First-principles data

compound; case; functional; remark; result
the aqueous cleavage of the Si-N bond of Si(OH)F2-NHSiH3 (a cluster model of silicon nitride) by HF; 3 further explicit waters, etchant at 1 mol/L, associative path; LC-ωPBE-D3(BJ)/SMD//B3LYP-D4; "this method missed its lab check; no saddle was found, so a constrained structure stands in for it"; Gibbs free energy of TS3 (Si-N bond cleavage) relative to the separated reactants at 25 °C 0.9 kJ/mol
gaseous SiCl2(NHtBu); name: (tert-butylamido)dichlorosilicon; ωB97X-D3(BJ); -; "shortest Si–Cl bond length (central atom to ligand) 2.059 Å; longest center-to-ligand Si–Cl distance 2.074 Å; Si-N internuclear distance 1.694 Å; angle between two Si–Cl bonds 108 deg; smallest Cl–Si–N bond angle 105 deg; widest Cl–Si–N angle 113 deg"